Simulation summary

Task: estimate the HSE06 hybrid DFT result for a Ga atom occupying a Ti lattice site next to a missing O atom in rutile titanium dioxide (P42/mnm) (charge +2, spin 1/2, about C1 symmetry, nucleus: O with 2 Ti at 1.91 to 2.00 Å and 1 Ga at 1.96 Å, 2.67 Å from the atom with the most spin).
Answer: isotropic ¹⁷O hyperfine coupling a -4.11 MHz, axial ¹⁷O hyperfine coupling b (A∥ = a + 2b) -4.31 MHz, quadrupole coupling eQVzz/h of ¹⁷O -3.27 MHz, field-gradient asymmetry η 0.61, net spin on the atom (in its Voronoi cell) 0.022 electrons and net s spin on the atom (in its PAW sphere) 0.001 electrons

Q: What does HSE06 hybrid DFT give for an O vacancy holding one H in amorphous In-W oxide (In:W = 5:1) (remark: a learned potential made the glass; not checked against measurements; the RPA puts such levels lower in energy; single trapped electrons weren't searched, and may be lower in hybrids; some of its traps are shallow in r2SCAN, and may ionise in a larger cell)?
A: The standard deviation over sites of the transition level (+1/-1) is 0.19 eV and the standard deviation over sites of the transition level (+1/-1, after any downhill hop at each charge) is 0.23 eV.

Task: estimate the LC-ωPBE-D3(BJ)/SMD//B3LYP-D4 result for the aqueous oxidation of the Ge-H bond of GeH3-H by peracetic acid with HF (3 extra waters included explicitly, relative to the preassociated etchant at 1 M, single-step oxidation path) (remark: this method missed its lab check; B3LYP-D4 and ωB97M-V disagree, so the saddle may be misplaced; ωB97M-V's barriers for Ge and SiGe are far above those from measured etch rates).
Answer: Gibbs energy barrier at 25 °C (largest rise from the reactants or any minimum reached first) 156.0 kJ/mol and log10 of the Eyring rate per bond in s⁻¹ (25 °C, 1 mol/L of preassociated etchant) -14.5

Q: What does HSE06 hybrid DFT give for a vanadium interstitial in rutile tin dioxide (lowest-energy structure on the migration pathway) (remark: not checked against measurements)?
A: The relaxation volume (charge +4, Fermi level at the valence band top) is 12.0 Å³ and the relaxation volume (charge +4, Fermi level at the conduction band bottom) is 47.2 Å³.

Task: estimate the ωB97M-V//r2SCAN+rVV10 with a CCSD(T) cluster correction result for the reaction BH2* → BH* + H* (decomposition of an adsorbed fragment; the group's H moves to a surface C atom that is bonded to its site) at the two atoms of one dimer (C-BH2 and bare C) on 2×1-reconstructed diamond(001) surface, otherwise fully H-terminated (1.01 nm² supercell) (remark: not checked against measurements; other bonds change too; the surface rearranged as it relaxed).
Answer: reaction energy 0.12 eV

Q: What does PBE0-D3(BJ)/SMD//B3LYP-D4 give for the aqueous cleavage of the In-O bond of In(OH)2(H2O)-OSn(OH)3 (a cluster model of an oxide of In, Ga, Zn or Sn, such as IGZO or ITO) by H2O2 (keeping its O-O bond) (1 M etchant, 3 more waters treated explicitly, bond from the metal to the incoming group forms first) (remark: this method missed its lab check; the change with temperature is unreliable; the metal has fewer neighbors than in many solids, so may react far more easily than its film; the metal may hold too few waters; ωB97M-V's barriers on metals are below measured ones; forms with a further bridge, which can be much lower, were left out)?
A: The log10 of the Eyring rate per bond in s⁻¹ (80 °C, 1 mol/L of etchant) is 5.0.

Task: estimate the G0W0@ωB97X-D3(BJ)//ωB97X-D3(BJ) result for gaseous Mo(C4H6) (name: (butadiene)molybdenum) (remark: not checked against measurements; a ground state's spin is unsure).
Answer: binding energy of occupied level 13 (counted from the highest, with levels of like energy grouped) 17.0 eV, binding energy of occupied level 14 (counted from the highest, with levels of like energy grouped) 19.8 eV, binding energy of occupied level 15 (counted from the highest, with levels of like energy grouped) 22.0 eV and binding energy of occupied level 16 (counted from the highest, with levels of like energy grouped) 24.4 eV

Q: What does r2SCAN with half a core hole give for an O atom (neighbours Zn at 1.91 Å (which has 4 O), In at 2.11 Å (6 O), In at 2.14 Å (6 O)) in amorphous indium gallium zinc oxide with an atomic ratio of In:Ga:Zn = 10:1:1 (quenched, defect-free, sample ID 6, 1 eV broadening applied, energy calibrant: measured ZnO peak) (remark: not checked against measurements; a learned potential made the glass)?
A: The peak cross-section of the O K-edge absorption (1st of 3 peaks) is 0.87 Mb, the peak cross-section of the O K-edge absorption (2nd of 3 peaks) is 1.02 Mb and the peak cross-section of the O K-edge absorption (3rd of 3 peaks) is 0.40 Mb.

Q: What does DD-r2SCAN give for a Sr atom occupying a Ga lattice site in monoclinic gallium oxide (gallium site having 6 oxygen neighbours, mean distance 2.00 Å, excess of spin-up over spin-down worth 2 μB at charge +1 and 1 μB at charge 0, charge 0 relaxed to a metastable form) (remark: the same atoms are lower as another defect; such values missed their lab check)?
A: The vertical emission energy if radiative (electron capture at charge +1) is 2.79 eV and the vertical photoionization energy (electron release from charge 0) is 5.39 eV.

Q: What does r2SCAN+rVV10 give for polar orthorhombic (Pca21) ZrO2 with Ce on 12.5% of the cation sites ((111) film at +2% biaxial strain, one quasi-random Zr28Ce4O64 cell, uniform polarization reversal with oxygen crossing the cation planes, through Pbcm)?
A: The volume per cation site (at the transition state) is 35.03 Å³ and the calculated band gap (at the transition state) is 2.15 eV.

Q: What does r2SCAN+rVV10 in VASP give for enol-Hacac(ads) on pristine GaP(110) (molecularly adsorbed at 0.80 per nm²) (remark: this method missed its lab check)?
A: The adsorption energy (negative if bound) is -1.15 eV.

Q: What does DFT-LDA give for tetragonal (P42/nmc) ZrO2:N,Cl with anion-site concentrations of 3.12% N and 3.12% Cl (Zr32O60N2Cl2 cell at its equilibrium lattice parameters) (remark: not checked against measurements; the tetragonal cell is distorted, and is tetragonal only on average)?
A: The mean optical permittivity is 5.68.

Task: estimate the PBE0-D3(BJ) result for the gas-phase reaction In(NMe2)3 → InH(NMe2)2 + MeN=CH2 (remark: not checked against measurements).
Answer: activation entropy at 298 K and 1 bar (one step) -1 J/(mol K)

Q: What does ωB97M-V//ωB97X-D3(BJ) give for the homogeneous gas-phase protolytic reaction between PtF6 and H2O2 producing Pt(OOH)F5 and HF?
A: The Eckart tunneling factor at the highest transition state (100 °C) is 1, the Eckart tunneling factor at the highest transition state (200 °C) is 1, the Eckart tunneling factor at the highest transition state (300 °C) is 1 and the Eckart tunneling factor at the highest transition state (400 °C) is 1.

Q: What does harmonic transition-state theory on RPBE//rev-vdW-DF2 give for the reaction Pt(CH3)2(CO)2* → Pt(CH3)(CO)2* + CH3* on Si-terminated PtSi(011) (axes b < a < c) precovered with 5.7 Cl per nm² (supercell area of 1.58 nm²) (remark: may be too fast, as any rise to the separated fragments isn't counted)?
A: The log10 of the reaction probability per collision from the gas (300 °C, if the layer doesn't block it) is -36.9.

Q: What does HISS give for a C vacancy with added 2 H near the interface of SiO2 on the polar faces of 4H-SiC (d = 3.8 Å into 4H-SiC, interface 1: SiO2/Si-face 4H-SiC(0001)) (remark: one site in one model; a metastable level in HSE06; the same calculation in HSE06 missed its lab check)?
A: The transition level above valence band of 4H-SiC (0/-1) is 3.40 eV and the transition level above valence band of 4H-SiC (-1/-2) is 3.41 eV.

Task: estimate the r2SCAN meta-GGA result for interstitial molecular O2 in amorphous In-Ga-Zn-O with In:Ga:Zn of 1:4:1 (charge -2, as a peroxide ion, with O bonded to Ga at 1.90 Å, and O bonded to Ga at 2.01 Å, Ga at 2.04 Å, In at 2.22 Å) (remark: a learned potential made the glass).
Answer: O-O bond length 1.492 Å, highest harmonic wavenumber of the defect's atoms, with the host held 824 cm-1 and mean Bader charge of that O -0.71 e

Q: What does HSE06 on r2SCAN geometries give for a Ga atom (bonded to 4 O; 3.71 Å from the defect) at an O vacancy (charge 0; the missing O was bonded to 2 In and 1 Ga; nearest metals Ga at 1.6 Å, In at 2.0 Å, In at 2.3 Å, In at 3.6 Å and In at 3.7 Å) in indium gallium oxide (amorphous, 1 In per 1 Ga) (remark: such values missed their lab check; a learned potential made the glass; the sign means little, as η is near 1)?
A: The quadrupole coupling C_Q of ⁷¹Ga is -19.4 MHz.

Q: What does r2SCAN + one-dimensional multiphonon theory with HSE06 coupling give for a Li atom occupying a Ga lattice site next to a Mg atom occupying a Ga lattice site in GaN (gallium nitride) (total spin moment of 1 μB in the 0 charge state and 2 μB in the -1 charge state, with a metastable structure in the -1 charge state) (remark: the spin is unsure; from an extrapolated curve; other routes probably dominate; such values missed their lab check badly, and real capture can be far faster)?
A: The direct multiphonon capture cross-section at 300 K (hole capture at charge -1) is 7.7e-19 cm².

Task: estimate the LC-ωPBE-D3(BJ)/SMD//B3LYP-D4 result for the aqueous cleavage of the Si-N bond of Si(OSiH3)(NH2)2-NHSiH3 (a cluster model of silicon oxynitride) by H2F3⁻ (3 further explicit waters, etchant at 1 mol/L, associative path) (remark: this method missed its lab check).
Answer: Gibbs energy of the reactant complex relative to the separated reactants (25 °C) 14.5 kJ/mol, Gibbs energy of the first transition state relative to the separated reactants (Si-F forms, 25 °C) 31.0 kJ/mol, Gibbs energy of the first intermediate relative to the separated reactants (adduct, 25 °C) -31.5 kJ/mol, Gibbs energy of the second transition state relative to the separated reactants (H transfer, 25 °C) -21.3 kJ/mol, Gibbs energy of the second intermediate relative to the separated reactants (adduct, 25 °C) -46.7 kJ/mol and Gibbs energy of the third transition state relative to the separated reactants (Si-F forms, 25 °C) -7.1 kJ/mol

Q: What does HSE06 hybrid DFT give for Ru on Zn's site in zinc-blende ZnS (F-43m)?
A: The distance from the Ru atom to its nearest neighbour, S (charge -1) is 2.39 Å and the displacement of the Ru atom from the lattice site (charge -1) is 0.01 Å.

Q: What does DD-RSH-CAM + a hydrogenic model with r2SCAN's band mass give for Sn on Ga's site in GaAlSb2 (P-4m2) (an ordered alloy) (remark: spin-orbit coupling matters here, and is left out; not converged with the cell's size; this method missed its lab check)?
A: The transition level above valence band (+1/0) is 1.15 eV and the transition level below conduction band (+1/0) is 0.01 eV.

Q: What does transition-state theory on HSE06-D3(BJ)//r2SCAN+rVV10 give for the etch step CH2F2(g) → CH2 (on 1 N) + 2 F (each on 1 Al), with the surface's Al-N formed, and Al-N parted (CH2F2 breaking its C-F bond) on clean AlN(10-10) (cell area 0.93 nm²) (remark: not checked against measurements; crowded by its periodic images)?
A: The log10 of the rate of crossing the barrier in s⁻¹ (from the gas at 1 Torr, per free site, 250 °C) is -0.6, the log10 of the rate of crossing the barrier in s⁻¹ (from the gas at 1 Torr, per free site, 600 °C) is 0.5, the log10 of the rate constant of crossing the barrier in s⁻¹ (from the adsorbed state, 25 °C) is -4.5, the log10 of the rate constant of crossing the barrier in s⁻¹ (from the adsorbed state, 250 °C) is 3.0 and the log10 of the rate constant of crossing the barrier in s⁻¹ (from the adsorbed state, 600 °C) is 7.0.

Q: What does r2SCAN meta-GGA give for vacancy-assisted W migration in tetragonal Al3Ru2 (I4/mmm) (on the Ru sublattice, in a pair with one Ru vacancy) (remark: not checked against measurements; an upper bound; activation energies built on it missed their lab check)?
A: The migration barrier (within the (001) plane) is 3.27 eV, the upper bound on the migration barrier (in all three dimensions) is 6.88 eV and the top of the highest hop in which the guest moves (above the lowest guest-vacancy pair) is 2.74 eV.

Task: estimate the ωB97M-V/C-PCM//B3LYP-D4 result for SiF3-CH2SiH3 Si-C bond oxidation by the anion HO2⁻ in aqueous solution, cluster model of SiC or SiCO (with 3 extra water molecules treated explicitly, 1 mol L⁻¹ etchant, oxidation via a multistep mechanism) (remark: this method missed its lab check; probably too high, as this functional overestimates saddles with a long O-O bond).
Answer: Gibbs energy barrier at 25 °C (largest rise from the reactants or any minimum reached first, even off the path) 129.2 kJ/mol and log10 of the Eyring rate per bond in s⁻¹ (25 °C, 1 mol/L of etchant) -9.8

Q: What does binary-encounter-Bethe (BEB) theory on Hartree-Fock orbitals with an ωB97M-V threshold give for gaseous SeMe(NCO) (name: (isocyanato)(methyl)selenium) (remark: this method missed its lab check)?
A: The peak total electron-impact ionization cross section is 10.7 Å².

Q: What does RPBE on r2SCAN geometries give for vacancy-assisted Zn migration in cubic NiSi2 (nickel disilicide) (Fm-3m) (Si-site species + V_Si pair, chemical-potential range cut off by elemental precipitation or spontaneous vacancies, stability against other compounds not imposed) (remark: the same calculation in r2SCAN missed its lab check; an upper bound; diffusion in real samples may be far faster)?
A: The activation energy of diffusion with equilibrium vacancies (Ni-rich) is 1.52 eV and the activation energy of diffusion with equilibrium vacancies (Si-rich) is 1.99 eV.

Task: estimate the r2SCAN meta-GGA result for vacancy-assisted Fe migration in cubic AuAl2 (purple plague) (Fm-3m) (on the Al sublattice, in a pair with one Al vacancy).
Answer: Bader charge of Fe (in the lowest state) -0.05 e, magnetic moment of Fe (in the lowest state) 2.56 μB, relaxation volume (in the lowest state) -5.8 Å³, shortest Fe-Al distance (in the lowest state) 2.64 Å and shortest Fe-Au distance (in the lowest state) 2.99 Å

Q: What does PBEsol + Boltzmann transport give for LaCu2Si2 (I4/mmm) (remark: the same calculation in r2SCAN missed its lab check)?
A: The phonon-limited resistivity at 295 K (along a) is 12.1 μΩ cm, the phonon-limited resistivity at 295 K (along c) is 11.6 μΩ cm and the phonon-limited resistivity at 295 K (averaged over directions) is 11.9 μΩ cm.

Task: estimate the RPBE on r2SCAN+rVV10 geometries result for the Au(111)/w-Zn0.67Mg0.33O(0001)/Au(111) capacitor in short circuit (thickness 8 cation planes, cation-ordered alloy (zigzag chains of the less abundant cation), fcc-Au strained in plane to the ferroelectric, atomically sharp interfaces, monodomain) (remark: the same calculation in HSE06 missed its lab check; an electrode reconstructed).
Answer: electron barrier (interface that the polarization points away from) 0.94 eV, electron barrier (interface that the polarization points toward) 0.41 eV, hole barrier (interface that the polarization points away from) 0.91 eV and hole barrier (interface that the polarization points toward) 1.45 eV

Task: estimate the r2SCAN meta-GGA result for substitutional N on the O site in amorphous In-Zn-O (In:Zn = 5:1) (averaged over sites) (remark: a learned potential made the glass; not checked against measurements, and a related check on crystals missed; a single hole may be bound too weakly).
Answer: effective correlation energy U 0.17 eV

Q: What does DD-r2SCAN give for a C atom occupying an O lattice site next to a Nb atom occupying a Hf lattice site in baddeleyite-type hafnium oxide (most stable configuration of each charge state) (remark: the supercell may bias an open shell's anisotropy; not checked against measurements)?
A: The lowest principal value of the elastic dipole (positive if it expands the crystal) (charge -2, Fermi level at the valence band top) is 3.6 eV, the middle principal value of the elastic dipole (positive if it expands the crystal) (charge -2, Fermi level at the valence band top) is 7.1 eV and the highest principal value of the elastic dipole (positive if it expands the crystal) (charge -2, Fermi level at the valence band top) is 15.1 eV.